Computed values

rev-vdW-DF2 gives the band of the torsion of OH bonded to Si (mixed with the motion of the slab's own bonds; skeletal bend at Si bonded to four O; one mode per cell) at the reacting site before the step O-H* + (O)2Hf(NEtMe)2* → (O)3Hf(NEtMe)* + HNEtMe (earlier: Hf(NEtMe)4 binds at O-H and loses NEtMe as HNEtMe, then the grafted group loses NEtMe as HNEtMe to another O-H) on a-SiO2 (4.1 OH/nm²) (lateral cell size 1.5 nm²) (remark: not checked against measurements; one small patch, and a learned potential made the glass; less sure, as it couples to atoms that were held) an integrated IR absorption intensity per cell, polarised along the surface normal of 9.1 km/mol.